{"compound": "clean Ge(100)-p(2×2) surface with asymmetric dimers", "system": "N atom (bonded to 2 H and N) of intact adsorbed N2H4, θ = 0.78 nm⁻²", "method": "r²SCAN ΔSCF on r²SCAN+rVV10 geometries", "remark": "less sure, as electrons probably drifted into a level that the hole pulls down", "binding energy E_b of the nitrogen 1s level with respect to the vacuum level of the surface without adsorbates (calibrated to one measured line) [eV]": 405.35}
{"compound": "hydroxylated monoclinic HfO2(-111), with 2.3 terminal OH and 2.3 bridging OH per nm²", "system": "reaction O-H* + ZrI4 → O-ZrI3* + HI (first ligand exchange), lateral cell size 1.31 nm²", "method": "transition-state theory on r²SCAN+rVV10", "remark": "this method missed its lab check on barriers; other bonds change too", "lg k (k in s⁻¹) from the initial state at 100 °C": -3.1, "lg k (k in s⁻¹) from the initial state at 200 °C": 0.2, "lg k (k in s⁻¹) from the initial state at 300 °C": 2.3, "lg k (k in s⁻¹) from the initial state at 400 °C": 3.8}
{"compound": "gaseous Cr(CO)5(CNMe)", "system": "name: pentacarbonyl(methyl isocyanide)chromium", "method": "binary-encounter-Bethe (BEB) theory on G0W0 levels//ωB97X-D3(BJ)", "remark": "not checked against measurements", "total electron-impact ionization cross section Q_ion(50 eV) [Å²]": 23.5, "total electron-impact ionization cross section Q_ion(70 eV) [Å²]": 26.0, "total electron-impact ionization cross section Q_ion(100 eV) [Å²]": 26.4, "total electron-impact ionization cross section Q_ion(200 eV) [Å²]": 22.4, "total electron-impact ionization cross section Q_ion(500 eV) [Å²]": 13.9, "total electron-impact ionization cross section Q_ion(1000 eV) [Å²]": 8.61}
{"compound": "α-cristobalite SiO2(101) with 4.9 single silanols per nm²", "system": "C atom (in C2H7NSSb; bonded to 3 H and N; one of 2 alike) of the adsorbed product of the step O-Sb(NMe2)2* + H2S → O-Sb(NMe2)(SH)* + HNMe2 (earlier: Sb(NMe2)3 binds at O-H and loses NMe2 as HNMe2), coverage 0.61 per nm²", "method": "r²SCAN ΔSCF on r²SCAN+rVV10 geometries", "remark": "its lab check passed, but had no case like this; the product may have lower forms; less sure, as electrons probably drifted into a level that the hole pulls down", "binding energy E_b of the carbon 1s level with respect to the vacuum level of the surface without adsorbates (calibrated to one measured line) [eV]": 291.43}
{"compound": "bare bixbyite In2O3(111)", "system": "C atom (in C3H9Si; bonded to 3 H and Si; C-Si 1.88 Å) of the adsorbed product of the step SiMe3(NMe2) → SiMe3* + NMe2*, coverage 0.56 per nm²", "method": "HSE06 ΔSCF on r²SCAN+rVV10 geometries", "remark": "not checked against measurements; the product may have lower forms", "XPS chemical shift of C 1s with respect to C bonded to 3 H and one Si in gaseous (dimethylamino)trimethylsilane [eV]": -0.10}
{"compound": "interstitial H in amorphous In-Ga-Sn oxide (In:Ga:Sn = 4:1:1)", "system": "mean over sites", "method": "DD-PBE0", "remark": "a learned potential made the glass; not checked against measurements; some of its traps are shallow in r2SCAN, and may ionise in a larger cell", "transition level (+/-) below E_c [eV]": -0.75, "E_CBM − ε(+1/-1), with any energy-lowering hop made in each charge state [eV]": -0.73}
{"compound": "C-type O3Y2", "system": "Ge incorporated on the Y sublattice paired with N incorporated on the O sublattice (GeY–NO), charge 0, on the Y site with 6 O at 2.25 to 2.33 Å, atom: Ge with 1 N at 1.83 Å and 3 O at 1.86 to 1.88 Å, part of the defect", "method": "r²SCAN ΔSCF", "remark": "such values missed their lab check", "Ge 2p core-level shift with respect to Ge_Y in the +1 charge state [eV]": -1.00, "Ge 2p BE shift due to initial-state effects, relative to the Ge-on-Y defect at q = +1 [eV]": -0.82, "core-hole screening contribution to the Ge 2p binding-energy shift with respect to substitutional Ge_Y with charge +1 [eV]": -0.18}
{"compound": "O vacancy with 2 N in place of 2 O beside it near the interface of orthorhombic Hf0.5Zr0.5O2(100) on amorphous Al2O3", "system": "0.0 angstroms inside the Al2O3 (amorphous) from interface 1", "method": "r2SCAN meta-GGA", "remark": "one site in one model; involves a charge at which two N have bonded as N2 or its anion; the defect moves or rebonds away from this site; includes a wider rearrangement of the stack; the same calculation in HSE06 missed its lab check", "(+2/0) charge transition level above the VBM of orthorhombic Hf0.5Zr0.5O2 [eV]": 2.64}